Computed values

DFT-PBEsol run on Cs4AsP5 (Cm) (remark: doubtful: the cell and its end members may not have kept one structure) finished: alloy formation enthalpy from the Fmmm parent compounds Cs₂As₃ and Cs₂P₃ = 9.230 meV atom⁻¹
PBEsol+D3(BJ) run on Cs2AsP2 (C2/m) (remark: doubtful: the cell and its end members may not have kept one structure) finished: alloy formation enthalpy from the Fmmm parent compounds Cs₂As₃ and Cs₂P₃ = 21.45 meV atom⁻¹